Simulation summary

compound; symmetry; system; functional; remark; surface energy [J/m²]
indium aluminum phosphide In7AlP8; F-43m; (331)-oriented surface; r²SCAN+rVV10; may be polar; 1.06